Crystal & Symmetry & System & Theory & Remark & Result \\
\hline
interstitial-type O defect near the interface of an orthorhombic HfO$_{2}$(100) layer on non-crystalline SiO$_{2}$ & - & 0.1 Å into the orthorhombic HfO2 from interface 1, bonded to 1 Hf + 1 O at charge +1, bonded to 1 Hf + 1 Si at charge -2 & hybrid DFT (HSE06) & one site in one model; shallow levels aren't counted & stable charge with the Fermi level at the VBM of orthorhombic HfO2 1 e; stable charge with the Fermi level at the CBM of orthorhombic HfO2 -2 e \\
orthorhombic NiSi & Pnma, No. 62 & Mg randomly substituted for Si, Si-site fraction 12%, overall site fraction 6.2/100 & r2SCAN on PBEsol geometries & a cell changed shape, which a film might not allow & rough share of the projected density of states at the Fermi level (on Ni) 84 %; rough share of the projected density of states at the Fermi level (on Si) 15 %; rough share of the projected density of states at the Fermi level (on Mg) 1 % \\
amorphous-phase InGaZnO$_{4}$ & - & O atom (bonded to 2 In and 2 Zn; 2.74 Å from the defect) at an O vacancy holding one H (charge -1; as H on metal; the missing O was bonded to 3 In and 1 Zn; nearest metals In at 1.7 Å, Zn at 1.7 Å, In at 2.1 Å, In at 2.5 Å and Ga at 3.6 Å) & DFT (r2SCAN) & such values missed their lab check; a learned potential made the glass; it may ionize in a larger cell; metals trap two of the electrons, and in HSE06 such forms are almost never as stable as charge +1 & quadrupole coupling C_Q of ¹⁷O 3.46 MHz; field-gradient asymmetry η 0.84 \\
decomposition of chemisorbed or physisorbed Hf(NH$_{3}$)Br$_{3}$ to surface-bound Hf(NH$_{2}$)Br$_{3}$ and H on Hf/N-terminated HfN(100) & - & - & harmonic transition-state theory on RPBE//rev-vdW-DF2 & the barrier may be too low, as DFT didn't follow the whole path & log10 of the forward rate constant in s⁻¹ (200 °C) 10.3; log10 of the forward rate constant in s⁻¹ (300 °C) 10.6; log10 of the forward rate constant in s⁻¹ (400 °C) 10.8; log10 of the backward rate constant in s⁻¹ (300 °C, per site at unit coverages) -3.3 \\
c-BN & - & C–vacancy defect pair (C$_{B}$–V$_{B}$), charge -2, Cs symmetry, atom: the defect's C, with 4 N as neighbours & HSE06 at r2SCAN's lattice & - & single-atom (Einstein) wavenumber (stiffest axis, with all other atoms held) 1059 cm-1 \\
amorphous ternary oxide containing gallium and zinc in a mole ratio of 1 to 5 & - & O atom (of a hydroxyl; neighbours Zn at 2.00 Å (which has 4 O), Zn at 2.01 Å (4 O), Zn at 2.04 Å (4 O); H at 0.975 Å; 0.98 Å from the defect) at interstitial H (charge -1; as a hydroxyl; nearest metals Zn at 2.2 Å, Zn at 2.4 Å, Zn at 2.4 Å, Zn at 2.4 Å and Zn at 2.8 Å) & HSE06 ΔSCF on r2SCAN geometries & a learned potential made the glass; it may ionize in a larger cell; metals trap two of the electrons, and in HSE06 such forms are almost never as stable as charge +1; includes a lasting rearrangement of the glass; without the cell's charged background, about 0.2 eV higher per unit of positive charge & core-level O 1s binding-energy shift (relative to its element's mean in the defect-free film) 1.78 eV \\
Si-substituted AlAs (F-43m, As-site dopant fraction 6.25%, dopant concentration 1.4×10²¹ cm⁻³) & - & periodic neutral impurities, r2SCAN lattice of the undoped host, spin-orbit coupling neglected & LAK on r2SCAN geometries & not checked against measurements & number of free holes per dopant 1 \\
gaseous LaMeCl2 & - & name: dichloro(methyl)lanthanum & binary-encounter-Bethe (BEB) theory on G0W0 levels//ωB97X-D3(BJ) & not checked against measurements & total electron-impact ionization cross section at 10 eV 0.168 Å²; total electron-impact ionization cross section at 12 eV 0.964 Å²; total electron-impact ionization cross section at 15 eV 3.74 Å²; total electron-impact ionization cross section at 20 eV 7.72 Å²; total electron-impact ionization cross section at 30 eV 12.6 Å²; total electron-impact ionization cross section at 50 eV 16.2 Å² \\
amorphous ternary oxide containing indium and zinc in a mole ratio of 1 to 2 & - & O atom (bonded to 2 In and 2 Zn; 3.45 Å from the defect) at an O vacancy holding two H (charge +2; as one H on metal and a hydroxyl; the missing O was bonded to 1 In and 3 Zn; nearest metals Zn at 1.7 Å, In at 1.9 Å, Zn at 2.2 Å, Zn at 2.7 Å and In at 3.3 Å) & HSE06 on r2SCAN geometries & such values missed their lab check; a learned potential made the glass & quadrupole coupling C_Q of ¹⁷O -3.10 MHz \\
rutile TiO$_{2}$ & - & Ni substitutional on Ti (Ni$_{Ti}$), charge +2, spin 1, about Cs symmetry, nucleus: Ti with 6 O at 1.81 to 2.20 Å, 2.2 Å from the atom with the most spin & PBEsol on HSE06 geometries & not checked against measurements; a lower, rearranged state exists; the ground state is unsure; not a gapped ground state in this method; the sign means little, as η is near 1 & quadrupole coupling eQVzz/h of ⁴⁷Ti -20.8 MHz \\
bare Ir(111) & - & ordered monolayer of the alcohol C4H10O (R-OH → RO* + ½ H2, R = butyl), 5.24 molecules per nm², 1 per cell & BEEF-vdW on rev-vdW-DF2 geometries & this kind of calculation missed its lab check; such changes were mostly too negative & change in work function on coating -1.11 eV \\
Re atom dissolved interstitially in amorphous W$_{39}$Si$_{23}$N$_{38}$ & - & initially placed in the largest voids and relaxed, averaged over sites & DFT (r2SCAN) & a learned potential made the glass & Bader charge of Re (at rest) 0.28 e; Bader volume of Re (at rest) 17.1 Å³; magnetic moment of Re (at rest) 0 μB; distance from Re to its nearest atom (at rest) 2.05 Å \\
amorphous In-Ga-Zn oxide (In:Ga:Zn = 1:4:1) & - & In atom (neighbours O at 2.04, 2.15, 2.18 and 2.18 Å; H at 1.80 Å; nearest metal Zn at 2.85 Å; 1.8 Å from the defect) at interstitial H (charge -1; as H on metal; nearest metals In at 1.8 Å, Ga at 2.2 Å, Ga at 2.5 Å, Ga at 2.7 Å and In at 2.8 Å) & DFT (r2SCAN) & not checked against measurements; a learned potential made the glass; usually not the lowest form at this charge; includes a lasting rearrangement of the glass; without the cell's charged background, about 0.2 eV higher per unit of positive charge; with the core hole its sign may differ & initial-state In 1s binding-energy shift (relative to its element's mean in the defect-free film) -0.32 eV; initial-state In 1s binding-energy shift (relative to the same atom without the defect) 0.03 eV \\
gaseous Zr(GeH3)(NMe2)3⁻ & - & doublet, anion of: tris(dimethylamido)(germyl)zirconium & ωB97X-D3(BJ) & - & zero-point energy 7.166 eV \\
baddeleyite-type HfO$_{2}$ & - & S–H defect pair (S$_{O}$–H$_{i}$), O site, CN = 3 (Hf), d$_{avg}$ = 2.08 Å, M = 1 μB (q = +2), 0 μB (q = +1) & HISS & it has rearranged away from the named sites; one charge is never the lowest (negative U); the host also self-traps holes; such barriers missed their lab check, and real ones can be far lower & classical capture barrier from the configuration-coordinate curves (hole capture at charge +1) 0.13 eV; Marcus capture barrier (hole capture at charge +1) 0.03 eV \\
reaction [Sc(C$_{3}$H$_{3}$O$_{4}$)(H$_{2}$O)$_{5}$]²⁺ ⇌ [Sc(C$_{3}$H$_{2}$O$_{4}$)(H$_{2}$O)$_{4}$]⁺ + H$_{2}$O + H⁺ in aqueous solution & - & ligand, in any protonation state: malonate & ωB97M-V/SMD//B3LYP-D4 with no outer waters and a literature proton hydration energy & this method missed its lab check; the method's mean absolute error on like measurements is 4.1 log units & pKa at 25 °C -3.8; standard Gibbs energy of reaction at 25 °C -21.7 kJ/mol \\